First-principles data

formula & symmetry & case & method & remark & result \\
\hline
MgO & Fm3̄m & P(O), 0 charge state, S = 1/2, near-D3d symmetry & DFT-HSE06 & - & net unpaired spin on all magnesium atoms combined 0.16 electrons; net unpaired spin on all oxygen atoms combined 0.25 electrons; net unpaired spin on all phosphorus atoms combined 0.59 electrons \\
amorphous InZnO_x (In/Zn = 1/3) & - & O atom (bonded to 2 In and 2 Zn; 2.74 Å from the defect) at an O vacancy holding one H (charge -1; as H on metal; the missing O was bonded to 1 In and 3 Zn; nearest metals In at 1.4 Å, Zn at 1.8 Å, Zn at 2.1 Å, Zn at 2.7 Å and Zn at 3.3 Å) & DFT-r2SCAN & such values missed their lab check; a learned potential made the glass; it may ionize in a larger cell; metals trap two of the electrons, and in HSE06 such forms are almost never as stable as charge +1; the sign means little, as η is near 1 & NQCC C_Q for ¹⁷O 1.98 MHz; EFG asymmetry parameter η 0.99 \\
Al & Fm3̄m & under (001)[100] shear, all other stress components relaxed & DFT-r2SCAN & - & Al–Al distance for the most elongated Al–Al neighbor pair under 0% shear strain 2.820 Å; Al–Al distance for the most elongated Al–Al neighbor pair under 1.4% shear strain 2.841 Å; Al–Al distance for the most elongated Al–Al neighbor pair under 3.5% shear strain 2.873 Å; Al–Al distance for the most elongated Al–Al neighbor pair under 7% shear strain 2.932 Å; Al–Al distance for the most elongated Al–Al neighbor pair under 10.5% shear strain 2.999 Å; Al–Al distance for the most elongated Al–Al neighbor pair under 14% shear strain 3.074 Å \\
wurtzite GaN & - & Vac(Ga)–Al(Ga) center, charge state -1, total spin 1, approximate point group C1 & PBEsol on HSE06 geometries & - & net unpaired spin on all aluminum atoms combined 0.00 electrons; net unpaired spin on all gallium atoms combined 0.01 electrons; net unpaired spin on all nitrogen atoms combined 1.99 electrons \\
reaction Si(NiPr₂)(g) + e⁻ → Si⁻(g) + NiPr₂(g) & - & - & PBE0-D3(BJ)//ωB97X-D3(BJ) & not checked against measurements & thermochemical onset at 0 K 2.38 eV \\
an antiparallel bilayer of GaSe-type AlTe on InSe in AbbA CbbC stacking & - & sites lettered from the bottom, anions in capitals, strained to a common lattice & rev-vdW-DF2 with spin-orbit coupling & not checked against measurements & valence band maximum with respect to the top-side vacuum level, at 0.15 of the Γ→K distance -5.300 eV; VBM weight on layer 1 from the bottom 31 %; VBM weight on layer 2 from the bottom 69 %; conduction band minimum at Γ relative to the top vacuum level -4.385 eV; layer-projected weight of the conduction band minimum (CBM) on layer 1 from the bottom 82 %; layer-projected weight of the conduction band minimum (CBM) on layer 2 from the bottom 18 % \\
gas-phase reaction As(NMe2)3 + HF → AsF(NMe2)2 + HNMe2 & - & - & PBE0-D3(BJ) & not checked against measurements & 298 K reaction enthalpy -48.1 kJ mol⁻¹; entropy of reaction, ΔS_rxn (T = 298 K, P = 1 bar) 44 J/(mol K) \\
hydroxylated α-Al₂O₃(0001) (15.3 bridging OH/nm²) & - & C atom (in C2H6AlO3; bonded to 3 H and Al) of the adsorbed product of the step O-AlMe2* + O3 → O-AlMe(OOOMe)* (earlier: AlMe3 monomer binds at O-H and loses Me as CH4), at a coverage of 0.73/nm² & r2SCAN ΔSCF on r2SCAN+rVV10 geometries & its lab check passed, but had no case like this; the product may have lower forms & C 1s binding energy (referenced to the vacuum level of the adsorbate-free surface, calibrated to one measured line) 287.17 eV \\